First-principles data

amorphous indium-gallium oxide (1:5 In:Ga), Ga atom (neighbours O at 1.87, 1.87 and 1.89 Å; nearest metal Ga at 3.19 Å; 1.9 Å from the defect) with the most spin in its sphere at an O vacancy (charge +1; the missing O was bonded to 1 In and 3 Ga; nearest metals Ga at 1.9 Å, Ga at 2.2 Å, Ga at 2.3 Å, In at 2.5 Å and Ga at 3.4 Å)
functional: LAK on r2SCAN geometries
remark: not checked against measurements; a learned potential made the glass; the isotropic part lacks core polarization; this form is never the stable one in HSE06
isotropic ⁶⁹Ga hyperfine coupling: 2244 MHz
principal ⁶⁹Ga hyperfine value (smallest in size): 2182 MHz
principal ⁶⁹Ga hyperfine value (middle in size): 2184 MHz
principal ⁶⁹Ga hyperfine value (largest in size): 2365 MHz

clean Cu(111) surface, HfCl4 adsorbed on a full inhibitor layer of 1-octanethiol (bound by OctSH → C8H17S* + ½ H2; 6.1 per nm²), 1.48 nm² supercell
functional: r2SCAN+rVV10
remark: not checked against measurements
molecular adsorption energy (negative if bound): -0.29 eV

the gas-phase dissociation Ge(GeH3)Cl3⁻ → Ge(GeH3)Cl2⁻ + Cl
functional: ωB97M-V//ωB97X-D3(BJ)
remark: not checked against measurements
dissociation energy at 0 K: 2.20 eV

the gas-phase ion-pair formation e⁻ + In(O2CH)2 → In(O2CH)⁺ + O2CH⁻ + e⁻
functional: CCSD(T)//ωB97X-D3(BJ)
remark: not checked against measurements
thermochemical threshold energy at 0 K: 7.85 eV